First-principles data

formula; symmetry; functional; elastic-constant Debye temperature TD [K]
tetragonal AgInSe₄Si; I-4; PBEsol; 214.2